Simulation summary

formula; symmetry; functional; result
Na10SrSi12; I-43m; DFT (r2SCAN); "electron density-of-states effective mass 2.3 m0; effective density of states for electrons at T = 300 K 8.6e+19 cm^-3; energy difference between the first and second conduction bands 0.34 eV; effective mass of a hole (m*h) 1.9 m0; density of states effective mass of holes 4.7 m0; effective density of states at the valence band edge at 300 K 2.5e+20 cm^-3"
niocalite Ca7FNbO17Si4; -; DFT (r2SCAN); "electron density-of-states effective mass 29 m0; effective density of states for electrons at T = 300 K 3.8e+21 cm^-3; energy difference between the first and second conduction bands 0.00 eV; effective mass of a hole (m*h) 5.8 m0; density of states effective mass of holes 8.2 m0; effective density of states at the valence band edge at 300 K 5.9e+20 cm^-3"
tetragonal O4PoPu; I41/amd; DFT (r2SCAN); "electron density-of-states effective mass 17 m0; effective density of states for electrons at T = 300 K 1.7e+21 cm^-3; energy difference from the first conduction band to the next with the same spin 0.11 eV; effective mass of a hole (m*h) 4.6 m0; density of states effective mass of holes 8.1 m0; effective density of states at the valence band edge at 300 K 5.8e+20 cm^-3"
NaMn3(HPO4)2(PO4); C2/c; r²SCAN+U; "electron density-of-states effective mass 0.49 m0; effective density of states for electrons at T = 300 K 8.7e+18 cm^-3; energy difference from the first conduction band to the next with the same spin 0.61 eV; effective mass of a hole (m*h) 3.9 m0; density of states effective mass of holes 5.3 m0; effective density of states at the valence band edge at 300 K 3.1e+20 cm^-3"
monoclinic Br6CaTlV; C2/c; r²SCAN+U+rVV10; "electron density-of-states effective mass 1.6 m0; effective density of states for electrons at T = 300 K 5.2e+19 cm^-3; energy difference from the first conduction band to the next with the same spin 0.02 eV; spin splitting between the conduction band edges 1.25 eV; effective mass of a hole (m*h) 0.80 m0; density of states effective mass of holes 0.70 m0"
cubic AlCr3; Fm-3m; DFT (r2SCAN); "electron density-of-states effective mass 1.6 m0; effective density of states for electrons at T = 300 K 5e+19 cm^-3; energy difference from the first conduction band to the next with the same spin 0.08 eV; spin splitting between the conduction band edges 0.19 eV; effective mass of a hole (m*h) 0.39 m0; density of states effective mass of holes 0.89 m0"
CsCdBr3; P63/mmc; r²SCAN+rVV10; "electron density-of-states effective mass 0.34 m0; effective density of states for electrons at T = 300 K 5e+18 cm^-3; energy difference between the first and second conduction bands 0.37 eV; effective mass of a hole (m*h) 1.5 m0; density of states effective mass of holes 5.6 m0; effective density of states at the valence band edge at 300 K 3.4e+20 cm^-3"
triclinic C14H10CuN2O11Sr; P-1; r²SCAN+rVV10; "electron density-of-states effective mass 16 m0; effective density of states for electrons at T = 300 K 1.7e+21 cm^-3; energy difference from the first conduction band to the next with the same spin 0.34 eV; density of states effective mass of holes 20 m0; effective density of states at the valence band edge at 300 K 2.2e+21 cm^-3; valence-band separation Ev1 − Ev2 within the VBM spin channel 0.04 eV"
monoclinic AlH2Na; Pm; DFT (r2SCAN); "electron density-of-states effective mass 0.56 m0; effective density of states for electrons at T = 300 K 1.1e+19 cm^-3; energy difference between the first and second conduction bands 0.80 eV; effective mass of a hole (m*h) 0.32 m0; density of states effective mass of holes 2.2 m0; effective density of states at the valence band edge at 300 K 8.3e+19 cm^-3"
orthorhombic Cl8CrRb5; Cmmm; r²SCAN+U+rVV10; "electron density-of-states effective mass 9.6 m0; effective density of states for electrons at T = 300 K 7.4e+20 cm^-3; energy difference from the first conduction band to the next with the same spin 0.08 eV; spin splitting between the conduction band edges 1.43 eV; effective mass of a hole (m*h) 11 m0; density of states effective mass of holes 9.2 m0"
CsHgScF6; P312; DFT (r2SCAN); "electron density-of-states effective mass 1.0 m0; effective density of states for electrons at T = 300 K 2.5e+19 cm^-3; energy difference between the first and second conduction bands 2.80 eV; effective mass of a hole (m*h) 13 m0; density of states effective mass of holes 15 m0; effective density of states at the valence band edge at 300 K 1.5e+21 cm^-3"
ZnInAlSe4; I-4; r²SCAN+rVV10; "electron density-of-states effective mass 0.19 m0; effective density of states for electrons at T = 300 K 2.1e+18 cm^-3; energy difference between the first and second conduction bands 1.06 eV; effective mass of a hole (m*h) 0.74 m0; density of states effective mass of holes 2.0 m0; effective density of states at the valence band edge at 300 K 7.3e+19 cm^-3"
Lu6NpO12; R-3; DFT (r2SCAN); "electron density-of-states effective mass 24 m0; effective density of states for electrons at T = 300 K 3e+21 cm^-3; energy difference from the first conduction band to the next with the same spin 0.00 eV; spin splitting between the conduction band edges 0.08 eV; density of states effective mass of holes 18 m0; effective density of states at the valence band edge at 300 K 2e+21 cm^-3"
Mn2HfTiO6; R3; r²SCAN+U; "electron density-of-states effective mass 12 m0; effective density of states for electrons at T = 300 K 1.1e+21 cm^-3; energy difference from the first conduction band to the next with the same spin 0.00 eV; spin splitting between the conduction band edges 0.07 eV; effective mass of a hole (m*h) 5.9 m0; density of states effective mass of holes 6.6 m0"
Ba2PuO5; C2/c; DFT (r2SCAN); "electron density-of-states effective mass 11 m0; effective density of states for electrons at T = 300 K 8.7e+20 cm^-3; energy difference from the first conduction band to the next with the same spin 0.13 eV; effective mass of a hole (m*h) 9.3 m0; density of states effective mass of holes 8.6 m0; effective density of states at the valence band edge at 300 K 6.3e+20 cm^-3"
C16H12N2O4S; P-1; r²SCAN+rVV10; "electron density-of-states effective mass 2.0 m0; effective density of states for electrons at T = 300 K 7.2e+19 cm^-3; energy difference between the first and second conduction bands 0.18 eV; effective mass of a hole (m*h) 4.5 m0; density of states effective mass of holes 3.6 m0; effective density of states at the valence band edge at 300 K 1.7e+20 cm^-3"
hexagonal CdOSSr; P63mc; DFT (r2SCAN); "electron density-of-states effective mass 0.27 m0; effective density of states for electrons at T = 300 K 3.6e+18 cm^-3; energy difference between the first and second conduction bands 0.87 eV; effective mass of a hole (m*h) 1.3 m0; density of states effective mass of holes 2.0 m0; effective density of states at the valence band edge at 300 K 7e+19 cm^-3"
orthorhombic CsNa3P4O12·4H2O; Imm2; DFT (r2SCAN); "electron density-of-states effective mass 0.54 m0; effective density of states for electrons at T = 300 K 9.9e+18 cm^-3; energy difference between the first and second conduction bands 2.20 eV; effective mass of a hole (m*h) 20 m0; density of states effective mass of holes 17 m0; effective density of states at the valence band edge at 300 K 1.8e+21 cm^-3"
hexagonal Br3I3Ti2; P-62m; r²SCAN+U+rVV10; "electron density-of-states effective mass 9.1 m0; effective density of states for electrons at T = 300 K 6.9e+20 cm^-3; energy difference from the first conduction band to the next with the same spin 0.00 eV; effective mass of a hole (m*h) 2.8 m0; density of states effective mass of holes 5.8 m0; effective density of states at the valence band edge at 300 K 3.5e+20 cm^-3"
triclinic AgCaO8W2; P-1; DFT (r2SCAN); "electron density-of-states effective mass 6.7 m0; effective density of states for electrons at T = 300 K 4.3e+20 cm^-3; energy difference from the first conduction band to the next with the same spin 2.49 eV; effective mass of a hole (m*h) 0.82 m0; density of states effective mass of holes 1.6 m0; effective density of states at the valence band edge at 300 K 5e+19 cm^-3"
Cs2HgSb4S8; P-1; r²SCAN+rVV10; "electron density-of-states effective mass 1.6 m0; effective density of states for electrons at T = 300 K 5.2e+19 cm^-3; energy difference between the first and second conduction bands 0.18 eV; effective mass of a hole (m*h) 2.1 m0; density of states effective mass of holes 3.7 m0; effective density of states at the valence band edge at 300 K 1.8e+20 cm^-3"
orthorhombic O4VY; Cmcm; DFT (r2SCAN); "electron density-of-states effective mass 1.5 m0; effective density of states for electrons at T = 300 K 4.5e+19 cm^-3; energy difference between the first and second conduction bands 0.28 eV; effective mass of a hole (m*h) 2.1 m0; density of states effective mass of holes 5.3 m0; effective density of states at the valence band edge at 300 K 3.1e+20 cm^-3"
triclinic HfPS5Tl; P-1; r²SCAN+rVV10; "electron density-of-states effective mass 2.6 m0; effective density of states for electrons at T = 300 K 1e+20 cm^-3; energy difference between the first and second conduction bands 0.16 eV; effective mass of a hole (m*h) 1.9 m0; density of states effective mass of holes 4.0 m0; effective density of states at the valence band edge at 300 K 2e+20 cm^-3"
tetragonal InO4P; I-4; DFT (r2SCAN); "electron density-of-states effective mass 0.61 m0; effective density of states for electrons at T = 300 K 1.2e+19 cm^-3; energy difference between the first and second conduction bands 4.60 eV; effective mass of a hole (m*h) 7.1 m0; density of states effective mass of holes 24 m0; effective density of states at the valence band edge at 300 K 2.9e+21 cm^-3"